crystal; case; method; remark; result
hydrogen-terminated germanium (111) with one Ge-H bond per top-layer atom; etch step (*Ge)SiI3 + HF(g) → *GeH + SiI3F(g) (HF breaking the last Si-Ge back bond), A_cell = 1.25 nm²; transition-state theory on HSE06-D3(BJ)//r²SCAN+rVV10 with a ωB97M-V cluster correction; "r2SCAN+rVV10 missed its lab check on barriers; a lower path may exist"; "log10 of the reaction rate per free site in s⁻¹ from the gas phase at 1 Torr and 25 °C -29.2; log10 of the reaction rate per free site in s⁻¹ from the gas phase at 1 Torr and 250 °C -15.4; log10 of the reaction rate per free site in s⁻¹ from the gas phase at 1 Torr and 600 °C -8.0; log10(k/s⁻¹) for barrier crossing from the adsorbed state at 25 °C -23.1; log10(k/s⁻¹) for barrier crossing from the adsorbed state at 250 °C -8.3"
gaseous TaCl5(NH3); name: amminepentachlorotantalum; binary-encounter-Bethe (BEB) theory on G0W0 levels//ωB97X-D3(BJ); not checked against measurements; "maximum total electron-impact ionization cross section 25.0 Å²; electron energy at the ionization cross section maximum 69 eV"
α-cristobalite SiO2(101) with 4.9 single silanols per nm²; "band of the Si-O stretch of O bonded to Ge and Si (mixed with the bend of OH bonded to Ge; Ge-O stretch of O bonded to Ge and Si; 2 modes per cell) at the reacting site before the step Ge-O-H* + HfCl4 → Ge-O-HfCl3* + HCl (earlier: GeCl4 binds at O-H and loses Cl as HCl, then H2O replaces the grafted group's Cl with OH, releasing HCl (three times)), 1.6 nm² cell"; r²SCAN+rVV10; such values missed their lab check in r2SCAN+rVV10; "intensity-weighted average harmonic wavenumber 1123 1/cm; harmonic wavenumber after deuteration (H → D) 988 1/cm"
bixbyite In2O3; Mo_In-Al_In associate, charge +1, spin 1, on the In site with 6 O at a mean 2.18 Å and the In site with 6 O at a mean 2.19 Å, about C1 symmetry, nucleus: In with 6 O at 2.13 to 2.26 Å, 3.39 Å from the atom with the most spin; HSE06; "rough, as it's sensitive to the k-mesh; the isotropic part lacks core polarization"; "¹¹⁵In isotropic hyperfine constant 108 MHz; axial hyperfine parameter b for indium-115 (with A∥ = a + 2b) 2.21 MHz"